ThAl2 (space group Fd-3m); r²SCAN; plasma frequency: 4.73 eV; rms Fermi velocity: 4.49 ×10⁵ m/s; resistivity times mean free path: 10.7 ×10⁻¹⁶ Ω m²
Tl8HgS4 (space group R-3m); r²SCAN+rVV10; states at the Fermi level per eV per atom of its element (Tl 6s): 0.001; states at the Fermi level per eV per atom of its element (Tl 6p): 0.005; states at the Fermi level per eV per atom of its element (Hg 5d): 0.00; states at the Fermi level per eV per atom of its element (S 3p): 0.002